DFT results

PbN3Cl in P21/m, +1.6% uniaxial strain along [001]; DFT (r2SCAN); lowest optical phonon at the zone centre (negative if imaginary): 27.37 cm⁻¹; mean electronic relative permittivity: 4.845; long-wavelength refractive index (mean over directions): 2.201
MgMnO3 in R-3; SevenNet-l3i5 (machine-learned potential) (remark: not the ground state); lowest optical phonon at the zone centre (negative if imaginary): 224.4 cm⁻¹
RhPt₃Zn₄ in P4/mmm, tetragonal; PET-OMat-S (machine-learned potential); lowest optical phonon at the zone centre (negative if imaginary): 65.57 cm⁻¹
Al₄AsS₃ in I4/mmm, tetragonal; hybrid DFT (HSE06); lowest optical phonon at the zone centre (negative if imaginary): 70.84 cm⁻¹
Fe₅Ni₃ in R32, rhombohedral; PET-OMat-S (machine-learned potential); lowest optical phonon at the zone centre (negative if imaginary): 94.26 cm⁻¹
vacancy-ordered double perovskite Rb2SnCl6 in Fm-3m, -2% uniaxial strain along [001]; r²SCAN+D3(BJ); lowest optical phonon at the zone centre (negative if imaginary): 30.33 cm⁻¹; mean electronic relative permittivity: 2.828; long-wavelength refractive index (mean over directions): 1.682; birefringence (extraordinary less ordinary index): 0.001 [experimental value: unstrained Rb2SnCl6 (Fm-3m): refractive index 1.658 (at 589 nm)]
MgHfAs₂ in R3̄m, rhombohedral; SevenNet-l3i5 (machine-learned potential); lowest optical phonon at the zone centre (negative if imaginary): 105.2 cm⁻¹
GaAl₂N₂P in Cm, monoclinic, ε_biax = -1.2% in the (100) plane; DFT-PBEsol; lowest optical phonon at the zone centre (negative if imaginary): 154.5 cm⁻¹
ordered CdS₀.₅Te₀.₅ in I4̄2d, tetragonal; DFT-PBEsol; lowest optical phonon at the zone centre (negative if imaginary): 40.38 cm⁻¹
ordered Sn₀.₃₇₅Ge₀.₆₂₅ in P4̄m2, tetragonal; DFT (r2SCAN); lowest optical phonon at the zone centre (negative if imaginary): 52.47 cm⁻¹
NbFe₂Ni in P4/mmm, tetragonal, under 2.5 GPa; MACE-MPA-0 (machine-learned potential); lowest optical phonon at the zone centre (negative if imaginary): 152.9 cm⁻¹
ordered In₀.₈Al₀.₂Sb in I4̄m2, tetragonal; DFT (r2SCAN); lowest optical phonon at the zone centre (negative if imaginary): 36.75 cm⁻¹; mean lattice thermal conductivity at 300 K: 10.95 W/(m K); lattice thermal conductivity across the c axis at 300 K: 12.31 W/(m K); mean lattice thermal conductivity at 300 K with a single isotope of each element: 11.01 W/(m K)
Zr₃Ru₂NiGa₃ in P6̄2m, hexagonal; DFT-PBEsol; lowest optical phonon at the zone centre (negative if imaginary): 113.6 cm⁻¹
InGaS₃ in Cmc2₁, orthorhombic; rVV10; lowest optical phonon at the zone centre (negative if imaginary): 39.53 cm⁻¹
NaAlO₂ in I4̄2d, tetragonal; DFT (r2SCAN); lowest optical phonon at the zone centre (negative if imaginary): 144.9 cm⁻¹; mean electronic relative permittivity: 2.522; long-wavelength refractive index (mean over directions): 1.588; birefringence (extraordinary less ordinary index): 0.026 [experimental value: NaAlO2 (Pna21): refractive index 1.566 (at 589 nm)]
AlGa₅N₆ in R3, rhombohedral; GFN1-xTB (tight binding); lowest optical phonon at the zone centre (negative if imaginary): 99.24 cm⁻¹
W₆PtAl in Pm3̄, cubic; PET-MAD-S 1.6 (machine-learned potential); lowest optical phonon at the zone centre (negative if imaginary): 94.54 cm⁻¹
ordered CdS₀.₂₅Se₀.₂₅Te₀.₅ in R3m, rhombohedral, ε_biax = -0.5% in the (0001) plane; hybrid DFT (HSE06); lowest optical phonon at the zone centre (negative if imaginary): 25.59 cm⁻¹
ordered Cd₀.₂Hg₀.₄Zn₀.₄Se in I4̄m2, tetragonal; PET-OMAD-S (machine-learned potential); lowest optical phonon at the zone centre (negative if imaginary): 22.33 cm⁻¹; mean lattice thermal conductivity at 300 K: 1.231 W/(m K); lattice thermal conductivity across the c axis at 300 K: 1.449 W/(m K); mean lattice thermal conductivity at 300 K with a single isotope of each element: 1.243 W/(m K)
Pd₂AuZn₃ in P4/mmm, tetragonal, ε_biax = +1.5% in the (001) plane; DFT (r2SCAN); lowest optical phonon at the zone centre (negative if imaginary): 60.82 cm⁻¹
alpha-PtO₂ in P6₃mc, hexagonal, ε_biax = -2% in the (0001) plane; r²SCAN+D3(BJ); lowest optical phonon at the zone centre (negative if imaginary): 33.42 cm⁻¹; mean lattice thermal conductivity at 300 K: 309.8 W/(m K); lattice thermal conductivity across the c axis at 300 K: 463.0 W/(m K); mean lattice thermal conductivity at 300 K with a single isotope of each element: 333.2 W/(m K)
LaInAl in P63/mmc; optPBE-vdW; lowest optical phonon at the zone centre (negative if imaginary): 49.25 cm⁻¹
Ag₄CaSb₂ in R3̄m, rhombohedral; DFT-PBEsol; lowest optical phonon at the zone centre (negative if imaginary): 48.98 cm⁻¹
ordered Mg₀.₅Zn₀.₅S₀.₇₅Se₀.₂₅ in P3m1, trigonal, +1% strain applied along the [112̄0] axis; DFT (r2SCAN); lowest optical phonon at the zone centre (negative if imaginary): 43.47 cm⁻¹; mean electronic relative permittivity: 4.736; long-wavelength refractive index (mean over directions): 2.176
HfRu₂Si₂ in I4/mmm, tetragonal; DFT-PBEsol; lowest optical phonon at the zone centre (negative if imaginary): 82.75 cm⁻¹
NaGdSe₂ in R3̄m, rhombohedral, ε_biax = -2.4% in the (0001) plane; hybrid DFT (HSE06); lowest optical phonon at the zone centre (negative if imaginary): 109.4 cm⁻¹
δ-Pd₂Al₃ in P3̄m1, trigonal, under 4.5 GPa; PET-OMAD-S (machine-learned potential); lowest optical phonon at the zone centre (negative if imaginary): 155.4 cm⁻¹
ordered K₀.₅Na₀.₅Mg₀.₂₅Zn₀.₇₅P in Fmm2, orthorhombic; GAM; lowest optical phonon at the zone centre (negative if imaginary): 69.54 cm⁻¹
Ba₂InPO₆ in Fm3̄m, cubic; DFT-PBEsol; lowest optical phonon at the zone centre (negative if imaginary): 139.0 cm⁻¹; birefringence (extraordinary less ordinary index): 0.000
VRuF₆ in R3̄, rhombohedral; hybrid DFT (HSE06); lowest optical phonon at the zone centre (negative if imaginary): -322.4 cm⁻¹
Au₃Zn in P6̄m2, hexagonal; optB88-vdW; lowest optical phonon at the zone centre (negative if imaginary): 48.73 cm⁻¹
In₇P₄Sb₃ in R3m, rhombohedral; PET-OMAD-S (machine-learned potential); lowest optical phonon at the zone centre (negative if imaginary): 22.78 cm⁻¹; mean lattice thermal conductivity at 300 K: 5.490 W/(m K); lattice thermal conductivity across the c axis at 300 K: 6.065 W/(m K); lattice thermal conductivity along the c axis at 300 K: 4.340 W/(m K); mean lattice thermal conductivity at 300 K with a single isotope of each element: 5.502 W/(m K)